Simulation summary

| formula | space group | system | method | result |
|---|---|---|---|---|
| Ag₂SiF₆ | C2/m | - | r2SCAN | rms vibrational amplitude of Ag in the a direction at 298 K 0.172 Å; √⟨u_b²⟩ of Ag at 298 K 0.175 Å; u_rms of Ag along c at 298 K 0.143 Å; rms vibrational amplitude of Si in the a direction at 298 K 0.140 Å; √⟨u_b²⟩ of Si at 298 K 0.136 Å; u_rms of Si along c at 298 K 0.130 Å |
| Ho on top of GaN(101̄0) | - | - | r2SCAN | interfacial energy per unit area (γ_int) -1.77 J/m2 |
| ordered In₀.₅Al₀.₅N | Pna2₁ | O-for-N substitution, 4a position, fractional coordinates 0.06, 0.6, 0.35, equilibrated with the crystal's decomposition phases | r2SCAN with HSE06 band edges | formation energy with the Fermi level at midgap -0.25 eV |
| CrFeRuGa | Imm2 | - | r2SCAN | magnetic moment at the Cr site -2.85 Bohr magnetons; magnetic moment at the Fe site 2.86 Bohr magnetons; magnetic moment at the Ru site 0.73 Bohr magnetons |